PdNa₂Br₆ in R-3, rhombohedral, on the lattice of Na2PdCl6 | rev-vdW-DF2 | shear modulus (Hill average) 13.10 GPa | Young's modulus (Hill average) 36.08 GPa | elastic constant C11 66.52 GPa | elastic constant C12 39.02 GPa | elastic constant C13 42.26 GPa
Cu₃IrAg₄ in C2/m, monoclinic | SevenNet-0 (machine-learned potential) | shear modulus (Hill average) 31.38 GPa | Young's modulus (Hill average) 86.43 GPa | Poisson's ratio (Hill average) 0.377 | longitudinal speed of sound in a polycrystal 3.823 km/s | transverse speed of sound in a polycrystal 1.697 km/s | elastic Debye temperature 228.6 K
Mo₅Nb₂ in R-3m, rhombohedral | PET-OMat-S (machine-learned potential) | shear modulus (Hill average) 89.83 GPa | Young's modulus (Hill average) 238.3 GPa | Poisson's ratio (Hill average) 0.326 | longitudinal speed of sound in a polycrystal 6.025 km/s | transverse speed of sound in a polycrystal 3.058 km/s | elastic Debye temperature 401.4 K
CuCo₃TiTa in R3m, rhombohedral | EAM (force field) | shear modulus (Hill average) 68.16 GPa | Young's modulus (Hill average) 180.7 GPa | elastic constant C11 271.7 GPa | elastic constant C12 127.6 GPa | elastic constant C13 119.0 GPa | elastic constant C33 275.7 GPa
Zn₄HgCdS₆ in P3m1, trigonal | DFT-PBEsol | shear modulus (Hill average) 25.73 GPa | Young's modulus (Hill average) 68.76 GPa | elastic constant C11 101.5 GPa | elastic constant C12 52.42 GPa | elastic constant C13 47.25 GPa
InCdPdPt in Pmmm, orthorhombic | PET-OMAD-S (machine-learned potential) | shear modulus (Hill average) 34.14 GPa | Young's modulus (Hill average) 94.74 GPa | Poisson's ratio (Hill average) 0.388 | longitudinal speed of sound in a polycrystal 3.781 km/s | transverse speed of sound in a polycrystal 1.620 km/s | elastic Debye temperature 212.5 K
Cu₂Ag₂Pt₃ in I4mm, tetragonal | SevenNet-0 (machine-learned potential) | shear modulus (Hill average) 46.33 GPa | Young's modulus (Hill average) 126.5 GPa | elastic constant C11 247.4 GPa | elastic constant C12 103.8 GPa | elastic constant C13 140.2 GPa | elastic constant C33 164.6 GPa
NiLa₂As in Pnma, orthorhombic | SevenNet-0 (machine-learned potential) | shear modulus (Hill average) 17.17 GPa | Young's modulus (Hill average) 46.88 GPa | Poisson's ratio (Hill average) 0.365 | longitudinal speed of sound in a polycrystal 3.450 km/s | transverse speed of sound in a polycrystal 1.589 km/s | elastic Debye temperature 182.0 K
Sn₄CuPd₅ in P4/mmm, tetragonal | PET-OMat-S (machine-learned potential) | shear modulus (Hill average) 8.11 GPa | Young's modulus (Hill average) 23.72 GPa | elastic constant C11 114.1 GPa | elastic constant C12 103.0 GPa | elastic constant C13 95.63 GPa | elastic constant C33 120.8 GPa
InBPAs in Pmn2₁, orthorhombic | MACE-MPA-0 (machine-learned potential) | shear modulus (Hill average) 28.10 GPa | Young's modulus (Hill average) 73.61 GPa | Poisson's ratio (Hill average) 0.310 | Vickers hardness (empirical estimate) 4.243 GPa | longitudinal speed of sound in a polycrystal 4.560 km/s | transverse speed of sound in a polycrystal 2.394 km/s
Ir₆WMoTi₈ in I4/mmm, tetragonal | MACE-MPA-0 (machine-learned potential) | shear modulus (Hill average) 39.96 GPa | Young's modulus (Hill average) 112.3 GPa | elastic constant C11 274.5 GPa | elastic constant C12 133.3 GPa | elastic constant C13 165.5 GPa | elastic constant C33 319.6 GPa
Sn₃Mg₄GeP₈ in P1, triclinic | PET-MAD-S 1.6 (machine-learned potential) | shear modulus (Hill average) 26.94 GPa | Young's modulus (Hill average) 70.38 GPa | Poisson's ratio (Hill average) 0.306 | longitudinal speed of sound in a polycrystal 5.420 km/s | transverse speed of sound in a polycrystal 2.865 km/s | elastic Debye temperature 328.4 K
Ga2B2P3Sb in R3m | PET-MAD-S 1.6 (machine-learned potential) | shear modulus (Hill average) 69.58 GPa | Young's modulus (Hill average) 169.9 GPa | elastic constant C11 202.1 GPa | elastic constant C12 55.68 GPa | elastic constant C13 39.73 GPa | elastic constant C33 240.1 GPa
AlZnAgSc in F-43m, cubic, on the lattice of ScCuZnAl | MACE-MPA-0 (machine-learned potential) | shear modulus (Hill average) 50.37 GPa | Young's modulus (Hill average) 135.4 GPa | elastic constant C11 174.0 GPa | elastic constant C12 130.0 GPa | elastic constant C44 86.79 GPa | Poisson's ratio (Hill average) 0.344
BiLiBa in P6₃/mmc, hexagonal | DFT-PBEsol | shear modulus (Hill average) 22.98 GPa | Young's modulus (Hill average) 54.84 GPa | elastic constant C11 66.61 GPa | elastic constant C12 12.08 GPa | elastic constant C13 19.16 GPa
V₄N in Pm-3m, cubic | MACE-MPA-0 (machine-learned potential) | shear modulus (Hill average) 32.38 GPa | Young's modulus (Hill average) 92.08 GPa | elastic constant C11 257.3 GPa | elastic constant C12 166.4 GPa | elastic constant C44 25.74 GPa | Poisson's ratio (Hill average) 0.422